First-principles data

HSE gives Pt on Al's site in wurtzite AlN (space group P63mc) (charge -1, spin 1, about Cs symmetry, nucleus: N with 4 Al at 1.90 to 1.91 Å, 3.05 Å from the atom with the most spin) (remark: the sign means little, as η is near 1) a quadrupole coupling eQVzz/h of ¹⁴N of -0.13 MHz and a field-gradient asymmetry η of 1.